First-principles data

compound  symmetry  method  result
Fe4Ni15Ir  P4/mmm  DFT-r2SCAN  average QTAIM atomic volume of Fe 10.2 Å³; average QTAIM atomic volume of Ni 10.9 Å³; average QTAIM atomic volume of Ir 16.0 Å³
MnCo  Pm-3m, cubic  DFT-r2SCAN  second-order elastic constant C11 321 GPa; second-order elastic constant C12 147 GPa; second-order elastic constant C44 141 GPa
YPd4Ge2  P42/mnm  DFT-r2SCAN  perceptual lightness L* 79; a* (CIELAB colour) 2; b* value 3; chroma in the CIE L*a*b* colour space 3
C15H15IN2O4  Cc, monoclinic  r2SCAN+rVV10  number of 2p electrons per carbon atom in filled states 2.7; mean energy of the filled carbon 2p states measured from the valence band edge -5.14 eV; number of 1s electrons per hydrogen atom in filled states 0.6; mean energy of the filled hydrogen 1s states measured from the valence band edge -6.16 eV; number of 2p electrons per oxygen atom in filled states 4.6; mean energy of the filled oxygen 2p states measured from the valence band edge -4.50 eV